Calculated properties

an O vacancy holding two H in amorphous In-Ga-Zn oxide (In:Ga:Zn = 2:3:1) was studied in DFT-r2SCAN (remark: a learned potential made the glass; not checked against measurements), where its site-to-site standard deviation of the H incorporation energy into the vacancy from H2 gas, per H, q = 0 (empty) and q = 0 (filled), EF at the CBM equals 0.17 eV and its site-to-site standard deviation of the H incorporation energy into the vacancy from H2 gas, per H, q = +2 (empty) and q = 0 (filled), EF at the CBM equals 0.40 eV.

H_O (one H on an O site) in amorphous In-Ga-Zn oxide with In:Ga:Zn = 3:1:1 was studied in DFT-r2SCAN (remark: a learned potential made the glass; not checked against measurements), where its site-to-site standard deviation of the H incorporation energy into the vacancy from H2 gas, per H, q = 0 (empty) and q = +1 (filled), EF at the CBM equals 0.39 eV and its site-to-site standard deviation of the H incorporation energy into the vacancy from H2 gas, per H, q = +2 (empty) and q = +1 (filled), EF at the CBM equals 0.41 eV.